DFT results

1. Pr<sub>4</sub>CuBr<sub>5</sub> (C2/m, no. 12): r2SCAN+rVV10 formation enthalpy -1.5 eV per atom